First-principles data

Formula	Functional	Hf–F bond distance (reacting bond, first reactant) [angstrom]	Mayer bond order in reactant 1 of the Hf–F bond involved in the reaction	Hirshfeld charge of Hf in the first reactant [e]	r(Al-H) for the reacting bond of reactant 2 [angstrom]	Mayer bond order of the second reactant's reacting aluminum–hydrogen bond	q_Hirshfeld(Al) in reactant 2 [e]
metathesis reaction HfHF3 + AlH3 → HfH2F2 + AlH2F in the gas phase	ωB97X-D3(BJ)	1.90	0.99	0.96	1.59	0.95	0.49